Calculated properties

With HSE, we obtain for V_N near the Si3N4/GaN interface on the polar faces of GaN (Ga-face (0001) GaN/a-Si3N4 interface 1, 5.1 Å into the Si3N4) (remark: one site in one model; a metastable level; includes a wider rearrangement of the stack; the carrier is trapped on other atoms nearby; its rebonding leaves an atom further out short of a bond; this method missed its lab check) a +3/+2 CTL relative to the GaN VBM of 1.36 eV.

Calculations on the H-decorated V_Ga near the Al2SiO5/GaN(0001) interface (at a depth of 3.5 Å in GaN, measured from interface 1 between its Ga face (0001) and Al2SiO5) with HISS (remark: one site in one model; a metastable level in HSE06; the defect moves or rebonds away from this site; includes a wider rearrangement of the stack; a broken-symmetry spin state; the same calculation in HSE06 missed its lab check) yield a +2/+1 CTL relative to the GaN VBM of 2.80 eV.